Computed values

compound	symmetry	theory	result
HfTe4V	C2/m	r2SCAN+rVV10	largest spin moment within a sphere 1.76 μB
O6Se2V	P4cc	r2SCAN+U	energy above hull 15 meV/atom; density 4.07 g/cm³
Cu2Y2Zn15	R-3m	r2SCAN	absorption of a small sphere in water (400 to 700 nm) 13 μm²/μm³; absorption of a small sphere in water (700 to 1350 nm) 4.7 μm²/μm³
Ta2NiSe5	Cmcm	r2SCAN+rVV10	states at the Fermi level per eV per atom of its element (Ni 3d) 0.26; states at the Fermi level per eV per atom of its element (Ta 5d) 0.34; states at the Fermi level per eV per atom of its element (Se 4p) 0.092